DFT results

| compound | symmetry | method | remark | result |
|---|---|---|---|---|
| Cs3O8P2Sm | P-3m1 | r2SCAN meta-GGA | 4f levels left out | ΔE_hull 0.0 meV atom⁻¹; density ρ 4.82 g/cm³ |
| C7H9BrClNO4 | P-1 | r2SCAN+rVV10 | - | ΔE_hull 539 meV atom⁻¹; cohesive energy Ec 4.24 eV per atom; density ρ 1.96 g/cm³ |